Within rev-vdW-DF2 + harmonic transition-state theory, inward migration of B at the Ni-terminated (100) surface of δ-Ni2Si (lattice parameters b < a < c, 1.9 B atoms per nm², most stable surface site → most stable site 0–2.15 Å deep) (remark: not checked against measurements) is found to have a log₁₀ rate constant (s⁻¹) at 200 °C of 5.3, a log₁₀ rate constant (s⁻¹) at 300 °C of 6.6 and a log₁₀ rate constant (s⁻¹) at 400 °C of 7.5. An H on metal at an O vacancy holding one H (charge -1; with two electrons trapped on metals) in amorphous In-Ga-Zn oxide (In:Ga:Zn = 2:1:1) was studied in LAK on r2SCAN geometries (remark: such values missed their lab check, which had only other elements; a learned potential made the glass; most sites may ionize in a larger cell; some sites aren't minima in HSE06; some sites include a lasting rearrangement of the glass; most sites are probably less stable than at charge +1), where its mean abs(C_Q) of ²H over 5 sites coordinated by 1 In and 1 Ga equals 0.070 MHz, its mean abs(C_Q) of ²H over 7 sites coordinated by 1 In and 1 Zn equals 0.061 MHz and its mean abs(C_Q) of ²H over 3 sites coordinated by 1 In and 2 Zn equals 0.042 MHz. an O vacancy close to the o-HfO2(100)/a-SiO2 heterointerface (a-SiO2 side, 4.4 Å from interface 1, site with 2 Si nearest neighbors) was studied in HSE (remark: one site in one model; not converged with the cell's size; this method missed its lab check; includes rebonding), where its ΔQ between the relaxed geometries of charge states +2 and 0 equals 20.5 amu^½ Å. An O atom (of a hydroxyl; neighbours Ga at 1.88 Å (which has 4 O), Zn at 2.00 Å (5 O); H at 0.966 Å; 0.97 Å from the defect) at interstitial H (charge +1; as a hydroxyl; nearest metals Ga at 2.4 Å, Zn at 2.4 Å, Ga at 3.0 Å, Zn at 3.1 Å and Zn at 3.5 Å) in amorphous GaZnO_x (Ga/Zn = 1/1) was studied in r2SCAN with a full core hole (remark: such values missed their lab check; a learned potential made the glass), where its shift in the O K-edge absorption threshold with respect to the same atom without the defect equals 0.69 eV and its E_centroid(with defect) − E_centroid(without defect) for the same atom's O K-edge absorption equals 0.73 eV. Within r2SCAN+rVV10 on rev-vdW-DF2 geometries, an ordered monolayer of the amine C12H27N (R-NH2 → RNH2*, R = dodecyl) on bare (110) surface of NiAl (2-molecule cell, 3.46 molecules/nm²) (remark: this kind of calculation missed its lab check; such changes were mostly too negative) is found to have an overlayer-induced change in work function ΔW of -2.62 eV. Within HSE, a threefold-coordinated As with a dangling bond, bonded to one As, one Ga and one In, near the interface of Al2O3 on the As-terminated In0.5Ga0.5As(001) surface (1.4 Å into the In0.5Ga0.5As from interface 2, the lower As-terminated (001) face of In0.5Ga0.5As against Al2O3, total charge 0, reaction: As-H → H in one of that atom's back bonds) (remark: one path at one site in one model; the bonds that change differ from those named; the reactants have a lower arrangement; not checked against measurements) is found to have an energy of the initial state relative to the neutral passivated site alone of 0.33 eV. An O atom (bonded to 1 In and 2 Zn; 3.77 Å from the defect) at interstitial H (charge +1; as a hydroxyl; nearest metals Zn at 2.4 Å, Zn at 2.5 Å, Zn at 2.5 Å, Zn at 2.6 Å and In at 2.7 Å) in amorphous InZnO_x (In/Zn = 1/5) was studied in HSE06 on r2SCAN geometries (remark: such values missed their lab check; a learned potential made the glass; the sign means little, as η is near 1), where its ¹⁷O quadrupolar coupling constant C_Q equals -3.59 MHz. The Li-Pt pair (Li_i–Pt_Si) in silicon-I (trigonal C_3v center, charge q = +1) was studied in HSE06 at r2SCAN's lattice (remark: the ground state's spin is unsure), where its average Li–Si bond length (3 bonds of the defect Li, 64-site supercell, single k-point) equals 2.426 Å. Within r²SCAN, the O-Cl pair (O_i–Cl_C) in 4H-silicon carbide (4H polytype, charge 0, Cs symmetry, local vibrational mode: the only one found about its light atoms) is found to have a harmonic vibrational wavenumber of 1049 cm⁻¹ and a harmonic wavenumber after ¹⁶O → ¹⁸O isotopic substitution of the defect's oxygen of 1026 cm⁻¹. Within RPBE, a regular Si-O bond near the interface of Si4O5N2 on Si(001) (1.4 Å into the amorphous Si4O5N2 from interface 1, total charge 0, reaction: among the atoms of Si-O + HF, a step that breaks F-H and forms Si-F and O-H) (remark: one path at one site in one model; a more direct path may be much lower; not checked against measurements) is found to have a transition-state energy relative to the isolated neutral site and gas-phase HF of 1.86 eV. The vacancy-Mg pair (VGa–MgGa) in wurtzite gallium nitride (space group P6_3mc, No. 186) (net magnetization 1 μB (q = +1), 0 μB (q = 0)) was studied in r²SCAN (remark: the spin is unsure; such values missed their lab check), where its spectral width of the emission at T = 0 K (e⁻ capture, initial q = +1) equals 0.39 eV. Within BEEF-vdW on rev-vdW-DF2 geometries, an ordered monolayer of the phosphonic acid C11H23O3P (R-PO(OH)2 → RPO3H* + ½ H2, R = undec-10-enyl) on clean Ag(111) single-crystal surface (2-molecule cell, 3.97 molecules/nm²) (remark: not checked against measurements) is found to have a reaction energy per molecule relative to the uncoated surface and gas-phase molecules (negative = favorable) of -1.43 eV and a surface work function prior to functionalisation of 4.67 eV. Within r2SCAN+rVV10 on rev-vdW-DF2 geometries, an ordered monolayer of the sulfonic acid C18H38O3S (R-SO3H → RSO3* + ½ H2, R = octadecyl) on clean Al(111) single-crystal surface (1-molecule cell, 4.84 molecules/nm²) (remark: this kind of calculation missed its lab check; such changes were mostly too negative; a thicker slab binds a little more weakly) is found to have an overlayer-induced change in work function ΔW of -2.06 eV. Within HSE06 on r2SCAN geometries, an O atom (bonded to 1 Ga and 3 Zn at 1.89 to 2.33 Å) in amorphous In-Ga-Zn oxide (In:Ga:Zn = 1:3:6) (defect-free, quenched sample 7) (remark: such values missed their lab check; a learned potential made the glass) is found to have a ¹⁷O quadrupolar coupling constant C_Q of 2.56 MHz. Within rev-vdW-DF2//r2SCAN+rVV10, the etch step (*O)2SiF2 + HF(g) + H2O(g) → (*O)SiF3 + *OH + H2O(g) (HF breaking the Si-O back bond, with H2O as the proton's relay) on F-terminated α-quartz SiO2(0001) (9.7 F/nm²) (computational cell spanning 1.44 nm² in the surface plane) (remark: r2SCAN+rVV10 missed its lab check on barriers; a barrierless path may exist; a better way to the gas may need less; a state may be no true minimum; the saddle may be that of another motion) is found to have an effective activation energy E_a,eff (largest rise from any state to any subsequent state, desorption included) of 0.80 eV. gaseous IrH(acac)Br(CO) (acac: acetylacetonate) was studied in ωB97X-D3(BJ), where its total dipole moment equals 6.56 D.